- V12PtAl3 in Pmmm: r²SCAN platinum electric field gradient (Vzz) -0.98 ×10²¹ V/m², EFG asymmetry parameter η at the Pt site 0.51
- LaIr2As2 in #129: r²SCAN lanthanum electric field gradient (Vzz) 0.31 ×10²¹ V/m², unsigned quadrupole coupling constant (QCC) of La 1.53 MHz, highest NQR transition frequency for La 0.328 MHz
- Cs2CuHgCl6 in I4/mmm: r²SCAN+U+rVV10 mercury electric field gradient (Vzz) -42.1 ×10²¹ V/m², EFG asymmetry parameter η at the Hg site 0.00, unsigned quadrupole coupling constant (QCC) of Hg 394 MHz, highest NQR transition frequency for Hg 197 MHz
- HgGeSe in #11: r²SCAN+rVV10 mercury electric field gradient (Vzz) 7.99 ×10²¹ V/m², EFG asymmetry parameter η at the Hg site 0.49, unsigned quadrupole coupling constant (QCC) of Hg 74.8 MHz, highest NQR transition frequency for Hg 38.8 MHz
- WNi2Ir in #59: r²SCAN iridium electric field gradient (Vzz) 10.6 ×10²¹ V/m², EFG asymmetry parameter η at the Ir site 0.54, unsigned quadrupole coupling constant (QCC) of Ir 209 MHz, highest NQR transition frequency for Ir 109 MHz
- PbSnSe2 in P4/mmm: r²SCAN+rVV10 lead electric field gradient (Vzz) 0.19 ×10²¹ V/m², EFG asymmetry parameter η at the Pb site 0.00
- Cs3KAu2H6 in #164: r²SCAN+rVV10 gold electric field gradient (Vzz) 97.7 ×10²¹ V/m², EFG asymmetry parameter η at the Au site 0.00
- Sc4AgAuGa2 in #166: r²SCAN gold electric field gradient (Vzz) 2.59 ×10²¹ V/m², EFG asymmetry parameter η at the Au site 0.00, unsigned quadrupole coupling constant (QCC) of Au 34.2 MHz, highest NQR transition frequency for Au 17.1 MHz
- TlAgHg2Cl8 in P-1: r²SCAN+rVV10 mercury electric field gradient (Vzz) -41.7 ×10²¹ V/m², EFG asymmetry parameter η at the Hg site 0.18
- Zr3NiRhPtAl3 in #174: r²SCAN platinum electric field gradient (Vzz) 43.0 ×10²¹ V/m², EFG asymmetry parameter η at the Pt site 0.00
- Y3Ru2Hg in #123: r²SCAN mercury electric field gradient (Vzz) -6.51 ×10²¹ V/m², EFG asymmetry parameter η at the Hg site 0.00
- SrYAuTe3 in Cmcm: r²SCAN+rVV10 gold electric field gradient (Vzz) 6.38 ×10²¹ V/m², EFG asymmetry parameter η at the Au site 0.68, unsigned quadrupole coupling constant (QCC) of Au 84.4 MHz, highest NQR transition frequency for Au 45.3 MHz
- MnIrS3 in R-3: r²SCAN iridium electric field gradient (Vzz) 3.75 ×10²¹ V/m², EFG asymmetry parameter η at the Ir site 0.00
- Hf2Pd2Au2InAl in #115: r²SCAN gold electric field gradient (Vzz) 4.30 ×10²¹ V/m², EFG asymmetry parameter η at the Au site 0.50
- Ca4PtAu in #123: r²SCAN platinum electric field gradient (Vzz) 1.02 ×10²¹ V/m², EFG asymmetry parameter η at the Pt site 0.00
- RuRh2Pt in P4/mmm: r²SCAN platinum electric field gradient (Vzz) 5.42 ×10²¹ V/m², EFG asymmetry parameter η at the Pt site 0.00
- Sc8Ru2Au in #44: r²SCAN gold electric field gradient (Vzz) -11.0 ×10²¹ V/m², EFG asymmetry parameter η at the Au site 0.17
- Sc3AuO in #140: r²SCAN gold electric field gradient (Vzz) -1.38 ×10²¹ V/m², EFG asymmetry parameter η at the Au site 0.00, unsigned quadrupole coupling constant (QCC) of Au 18.3 MHz, highest NQR transition frequency for Au 9.14 MHz
- V4AuGaN2 in P-6m2: r²SCAN gold electric field gradient (Vzz) -18.4 ×10²¹ V/m², EFG asymmetry parameter η at the Au site 0.00, unsigned quadrupole coupling constant (QCC) of Au 244 MHz, highest NQR transition frequency for Au 122 MHz
- Ba2SrZn2Ga2 in R-3m: r²SCAN+rVV10 barium electric field gradient (Vzz) 2.14 ×10²¹ V/m², EFG asymmetry parameter η at the Ba site 0.00, unsigned quadrupole coupling constant (QCC) of Ba 12.2 MHz, highest NQR transition frequency for Ba 6.11 MHz, strontium electric field gradient (Vzz) 0.24 ×10²¹ V/m², EFG asymmetry parameter η at the Sr site 0.00
- Hg4PaI5 in I4/m: r²SCAN+rVV10 mercury electric field gradient (Vzz) -6.44 ×10²¹ V/m², EFG asymmetry parameter η at the Hg site 0.44, unsigned quadrupole coupling constant (QCC) of Hg 60.3 MHz, highest NQR transition frequency for Hg 31.1 MHz
- Ti2PdAuAl2 in #187: r²SCAN gold electric field gradient (Vzz) 20.4 ×10²¹ V/m², EFG asymmetry parameter η at the Au site 0.00, unsigned quadrupole coupling constant (QCC) of Au 270 MHz, highest NQR transition frequency for Au 135 MHz
- HfTi2AuN in #123: r²SCAN gold electric field gradient (Vzz) 2.19 ×10²¹ V/m², EFG asymmetry parameter η at the Au site 0.00, unsigned quadrupole coupling constant (QCC) of Au 29.0 MHz, highest NQR transition frequency for Au 14.5 MHz
- ErPtGa in #62: r²SCAN platinum electric field gradient (Vzz) 29.7 ×10²¹ V/m², EFG asymmetry parameter η at the Pt site 0.34